Simulation summary

free-standing 2H-WSe2 monolayer with Ag at the Se site was studied in r2SCAN+rVV10 (remark: a lower bound, as the guest's own compounds aren't counted; not checked against measurements), where its neutral dopant formation energy in W-rich conditions with fcc Ag as the dopant reference equals 2.80 eV and its neutral dopant formation energy in Se-rich conditions with fcc Ag as the dopant reference equals 3.61 eV.